First-principles data

Within r²SCAN, Nb solute at the (11-23)[1-100] symmetrical tilt grain boundary in hcp Ru (Ru substitutional site, 2.6 Å off the boundary plane, 1 solute/0.83 nm²) (remark: this method missed its lab check) is found to have a dopant or impurity segregation energy, bulk Ru substitutional site as zero (negative if trapped) of -0.13 eV.
Within r²SCAN, aluminum at the coincidence-site-lattice interface between ruthenium (0001) and titanium (0001) (solute on the most open Ru site, interfacial coverage 1 atom / 1.01 nm², surface cells matched 16:13, rotation 13.9°, Ti strained 2.2% and 2.2%) (remark: not checked against measurements; an idealized interface, with no sites tried inside the Ti) is found to have a dopant or impurity segregation energy, bulk Ru substitutional site as zero (negative if trapped) of -0.12 eV.
Cr at the Ru(0001)/TiN(111) coincidence interface with N-terminated TiN (Γ = 1/1.01 atoms/nm², 16:13 interface supercell, twisted by 13.9°, TiN lattice strained 0.3% and 0.3%) was studied in GGA-PBEsol (remark: not checked against measurements; an idealized interface, with no sites tried inside the TiN), where its E_seg,min (from a bulk Ru substitutional site, negative if bound) equals -0.90 eV.
In dopant at the coincident-lattice interphase boundary between Ru(0001) and body-centred cubic Ta(110) (1 solute per 0.76 nm², 6:5 surface unit cell match, twist angle 19.5°, Ta strain 0.2% and -1.8%) was studied in r²SCAN (remark: not checked against measurements; an idealized interface, with no sites tried inside the Ta), where its E_seg,min (from a bulk Ru substitutional site, negative if bound) equals -0.44 eV.
Within r²SCAN, Ag at the coincidence interface of Ru(0001) with Si-terminated 3C-SiC(111) (substituting on the most open Ru site, one solute atom per 0.76 nm², matched at 4:3 surface cells, rotated by 30°, SiC strained by 1.4% and 1.4%) (remark: not checked against measurements; an idealized interface, with no sites tried inside the SiC) is found to have a dopant or impurity segregation energy, bulk Ru substitutional site as zero (negative if trapped) of -0.89 eV.
Within r²SCAN, Cl-segregated Ru(0001)/TaN(0001) coincidence interface, with TaN in the WC prototype and Ta-terminated (substituting on the most compressed Ru site, one solute atom per 1.01 nm², matched at 16:13 surface cells, rotated by 13.9°, TaN strained by 2.2% and 2.2%) (remark: not checked against measurements; an idealized interface, with no sites tried inside the TaN) is found to have a dopant or impurity segregation energy, bulk Ru substitutional site as zero (negative if trapped) of -0.55 eV.
Ga at the coincidence interface of Ru(0001) with O-terminated α-quartz SiO2(0001) (one solute atom per 0.82 nm², matched at 13:4 surface cells, rotated by 13.9°, SiO2 strained by -0.9% and -0.9%) was studied in r²SCAN (remark: not checked against measurements; an idealized interface, with no sites tried inside the SiO2), where its E_seg,min (from a bulk Ru substitutional site, negative if bound) equals -1.14 eV.